Calculated properties

- trigonal CaAl2C2 (P-3m1), ion: Ca, by: vacancy, directions: 1: r²SCAN (on a learned potential's structures, which DFT didn't relax again where its forces were small, with any size correction from that potential's own relaxations) Ca vacancy migration barrier along the lowest-energy path 2.78 eV